Computed values

crystal; case; theory; remark; energy released on binding a free H atom, with the defect in charge state 0 both before and after [eV]; energy released on binding a free H atom, with the defect in charge state -1 both before and after [eV]; energy gain on capture of a neutral H atom from vacuum (Fermi level at the GaN conduction-band minimum, positive if exothermic) [eV]
C on Ga's site with added H near the interface of Al2O3 on GaN(0001); distance from interface 1 1.3 Å, within GaN, (0001) Ga-face in contact with Al2O3; HSE06 hybrid DFT; "one site in one model; not checked against measurements"; 4.02; 3.70; 4.02